crystal; space group; system; theory; density of states within about 0.2 eV of the Fermi level [states/eV per atom]
(112̄0) Zr₄CSb₂As surface; P3̄m1; 7.2 Å thin film; PBEsol; 0.641
GaAu₂CaGe; P4/nmm; -; r2SCAN; 0.381
(112̄0) SnTa₄C₂As surface; P6̄m2; 4.9 Å thin film; r2SCAN; 0.515
(001) Sn₂RhCa surface; Cmcm; 3.7 Å thin film; HSE06; 0.904